We ran revTPSS on tetragonal Tl4CdI6 (space group P4/mnc) and found that its formation energy is -0.62 eV/atom. When tetragonal La5Si3 (space group I4/mcm) is calculated with AM05, the formation energy is -0.64 eV/atom. Experiment gives TiBr2 (P-3m1) a formation enthalpy of -405.43 kJ/mol (powder, 298 K). When TiBr2 (space group P-3m1) is calculated with BEEF-vdW, the formation energy is -1.10 eV/atom. When monoclinic FeTe2O5Br (space group P21/c) is calculated with PBE+D3 (remark: D3 may have made this false), the formation energy is -1.00 eV/atom.